Calculated properties

Calculations on a neutral O monovacancy (VO) in AcGaO3 (space group R-3c) (O-rich conditions) with DFT-HSE06 yield a formation enthalpy of 5.5 eV.
With DFT-r2SCAN, we obtain for a neutral Pt vacancy in ThPt3 (space group Pm-3m) (Pt-rich) a formation enthalpy of 1.4 eV.
Calculations on a neutral O vacancy in K2BiPaO6 (space group Fm-3m) (O-rich) with DFT-r2SCAN yield a formation enthalpy of 2.2 eV.
With DFT-r2SCAN, we obtain for a neutral O monovacancy (VO) in Ag2Pd2O7 (space group Fd-3m) (O-rich conditions) a formation enthalpy of 0.5 eV.
With DFT-r2SCAN, we obtain for a neutral O vacancy in Bi4Ti9O18 (space group P-1) (O-rich) a formation enthalpy of 5.7 eV.
Calculations on a neutral Nb vacancy in CaYMnNbO6 (space group Pc) (Nb-rich) with DFT-r2SCAN yield a formation enthalpy of 6.0 eV.
With DFT-r2SCAN, we obtain for a neutral Ag monovacancy (VAg) in silver indium telluride (space group I-42d) (Ag-rich conditions) a formation enthalpy of 0.6 eV.
Calculations on a neutral Pt vacancy in Ta3Ir2PtAl2Sb (space group I-4m2) (Pt-rich) with DFT-r2SCAN yield a formation enthalpy of 5.9 eV.
With DFT-r2SCAN, we obtain for a neutral O monovacancy (VO) in Zn4O3S (space group I-42m) (O-rich conditions) a formation enthalpy of 4.1 eV.
With r2SCAN+U, we obtain for a neutral Si monovacancy (VSi) in Na2Ca6Mn8Si15H3O42(BO3) (space group P1) (Si-rich conditions) a formation enthalpy of 0.8 eV.
Calculations on a neutral vanadium monovacancy (v_V) in Mn4VS5 (space group I4/m) (V-rich conditions) with r2SCAN+rVV10 yield a formation enthalpy of 2.1 eV.
Calculations on a neutral Se monovacancy (VSe) in BaSrNdAlSe5 (space group Fmmm) (Se-rich conditions) with DFT-r2SCAN yield a formation enthalpy of 3.0 eV.